{"compound": "SrMgAu4Al2", "space_group": "R-3m, #166", "method": "DFT-r2SCAN", "G-modulus [GPa]": 31.6, "E [GPa]": 83.6, "Poisson's ratio": 0.32, "density ρ [g/cm^3]": 9.85, "inverse volume compressibility [GPa]": 74.4, "universal anisotropy index (5G_V/G_R + K_V/K_R − 6)": 0.94}